Calculated properties

Formula & Symmetry & Case & Functional & Remark & Result \\
\hline
Ru(acac)2(CO)₂* ⟶ Ru(CH₃C(O)CHC(CH₂)O)(acac)(CO)₂* + H* over Ru(0001) at a precoverage of 12.6 Si nm⁻² & - & 1.59 nm² cell, acac: acetylacetonate & RPBE//rev-vdW-DF2 & the layer has a lower arrangement that the search missed; the search may have missed a lower arrangement of the layer; DFT didn't follow the whole path; it binds differently on the clean surface & transition-state energy relative to that on the clean surface, both referenced to the gas phase 1.96 eV \\
HfO₂(1̄11) (monoclinic, hydroxylated, 2.3 terminal OH nm⁻² + 2.3 bridging OH nm⁻²) & - & C atom (in C3NiO3; bonded to O and Ni, and to Hf of the surface) of the adsorbed product of the step Ni(CO)4 → Ni(CO)3* + CO, θ = 0.76 nm⁻² & r2SCAN on r2SCAN+rVV10 geometries & the product may have lower forms; less sure, as electrons probably drifted into a level that the hole pulls down & Bader charge on core-ionised C, counting the hole's positive charge 0.38 e; increase in the adsorbate's Bader electron population with the core hole (an overestimate of the charge transfer) 0.23 \\
amorphous In-Ga-Zn oxide (In:Ga:Zn = 2:1:3) & - & Zn atom (bonded to 5 O at 1.95 to 2.31 Å), defect-free, quenched sample 6 & HSE06 on r2SCAN geometries & such values missed their lab check; a learned potential made the glass & C_Q(⁶⁷Zn) 25.9 MHz \\
fcc Au Σ11 (113)[11̄0] symmetric tilt grain boundary containing B solute & - & 0.71 nm² per solute atom & DFT-r2SCAN & not checked against measurements & surface segregation energy from an interstitial site in bulk Au, solute at its most stable site on either fracture surface (negative if bound) -0.95 eV \\
2H-MoS₂ & P6₃/mmc, #194 & K on the Mo site & DD-RSH-CAM & not converged with the cell's size; a lower state may be missing & 0–0 transition energy for electron capture starting from charge state -1 0.74 eV; classical NMP barrier (e⁻ capture, initial charge state -1) 0.47 eV; emission peak energy for radiative electron capture in charge state -1 0.57 eV \\
α-cristobalite SiO2(101) with 4.9 Si-CH3 per nm² & - & F atom (in ClF, which has no bond to the surface; bonded to Cl) of reacted ClF3 (split into ClF (with no bond to the surface), CH3F (with CH3 from the slab, with no bond to the surface) and F (on Si)), coverage 0.61 per nm² & r2SCAN ΔSCF on r2SCAN+rVV10 geometries & not checked against measurements; other products may be lower; less sure, as electrons probably drifted into a level that the hole pulls down & F 1s core-level shift vs. the mean of the 3 F atoms bonded to Cl in gas-phase ClF₃ -1.01 eV; screening-induced part of the F 1s core-level shift relative to the average of 3 F atoms bonded to Cl in free ClF₃ molecules -0.74 eV \\
amorphous In-Ga mixed oxide with a molar In-to-Ga ratio of 1:2 & - & Ga atom (bonded to 4 O; 3.59 Å from the defect) at interstitial H (charge -1; as H on metal; nearest metals Ga at 1.6 Å, In at 2.5 Å, Ga at 2.7 Å, Ga at 2.8 Å and In at 3.5 Å) & LAK on r2SCAN geometries & such values missed their lab check; a learned potential made the glass; usually not the lowest form at this charge; includes a lasting rearrangement of the glass & ⁷¹Ga NMR quadrupolar coupling parameter C_Q -15.5 MHz \\
wurtzite GaN & P63mc & As on N's site next to P on N's site, charge +1, spin 1/2, about C1 symmetry, nucleus: Ga with 2 N at 1.87 Å, 1 P at 2.23 Å and 1 As at 2.30 Å, 2.3 Å from the atom with the most spin & PBEsol on HSE06 geometries & the sign means little, as η is near 1 & ⁶⁹Ga nuclear quadrupole coupling eQV_zz/h 33.2 MHz \\
reaction Ir(C2H4)2(acac)* → Ir(C2H4)2* + acac* on Ir(211) precovered with 6.6 CH3 per nm² & - & 1.82 nm² cell, acac: acetylacetonate & rev-vdW-DF2 & this method missed its lab check on clean surfaces' barriers; the barrier may be far too high, as the path may not begin at the reactant's lowest pose; DFT didn't follow the whole path & reaction barrier measured from the adsorbed reactant 0.83 eV \\
alpha-Al2O3 & R-3c & interstitial Ta, net spin 0 μB at charge +3 and 1 μB at charge +2, in a metastable form at charge +2 & DD-r2SCAN & one charge is never the lowest (negative U); it has rearranged away from the named sites; such values missed their lab check & classical (Franck-Condon) emission energy for radiative electron capture at charge +3 2.54 eV; vertical photoionisation energy for electron release from charge state +2 4.94 eV; vertical emission energy for radiative capture of a hole by the defect in charge state +2 5.21 eV; vertical absorption energy for exciting a valence band electron to the defect at charge +3 7.61 eV \\
AlGaSb₂ & P4̄m2, #115 & Cr on the Ga site, ordered phase of the alloy & r2SCAN+rVV10 with HSE06 band edges & this method missed its lab check on levels & zero-phonon line for hole capture in charge state -1 0.59 eV \\
[Ni(C₆H₅N₃)₂(H₂O)₄]²⁺(aq) & - & octahedral, triplet, ligand bound by 2 ring N, protonated at ring N ×2; ligand, in any protonation state: benzotriazole & B3LYP-D4/C-PCM with no outer waters & - & highest normal-mode frequency (harmonic) 3820 1/cm \\
4-layer InSe stack with AbbA BccB AbbA BaaB stacking & - & stacking notation starts at the bottom, capitals mark anions & rev-vdW-DF2 & not checked against measurements; sensitive to the choice of valence shells & Eb per interface 15.75 meV/Å^2 \\
amorphous indium gallium zinc oxide with an atomic ratio of In:Ga:Zn = 4:2:3 & - & In atom (with a share of the trapped electrons; neighbours O at 2.09, 2.10 and 2.15 Å; nearest metal In at 2.88 Å; 1.86 Å from the defect) at an O vacancy with one H 2.8 Å away (charge -1; as H on metal; the missing O was bonded to 3 In; the metals nearest to the vacant site are In at 1.9 Å, In at 2.0 Å, In at 2.5 Å, In at 3.1 Å and In at 3.2 Å) & HSE06 on r2SCAN geometries & such values missed their lab check, which had only other elements; a learned potential made the glass; metals trap two of the electrons, and in HSE06 such forms are almost never as stable as charge +1 & ¹¹⁵In NMR quadrupolar coupling parameter C_Q -201 MHz; quadrupolar asymmetry 0.65 \\
CHCHCH adspecies on the Si termination of Mo₅Si₃(110) & - & - & optB88-vdW//rev-vdW-DF2 & the same calculation in rev-vdW-DF2 missed its lab check & formation energy ΔEf with respect to gaseous CH₄ and H₂ 2.90 eV \\
Ge–Sn oxidation reaction between HO₂⁻ and the GeF₃–SnH₃ molecular cluster model of GeSn in aqueous solution & - & 3 more waters included explicitly, 1 mol dm⁻³ etchant, oxidation proceeds stepwise & LC-ωPBE-D3(BJ)/SMD//B3LYP-D4 & this method missed its lab check; no saddle was found, so a constrained structure stands in for it; in ωB97M-V/SMD it lies below a neighboring minimum, so is no barrier from that side & Gibbs free energy of the first transition state (Ge-O bond formation) relative to the separated reactants at 25 °C 55.2 kJ/mol \\